- ScGeS [P4/nmm]: GGA-PBEsol (remark: without LO-TO splitting) highest phonon wavenumber at q = 0 (without LO–TO splitting) 302 cm-1
- tetragonal Al5PtRu4 [#123], at the lattice parameters of Co4PtAl5: HSE (remark: without LO-TO splitting) highest phonon wavenumber at q = 0 (without LO–TO splitting) 426 cm-1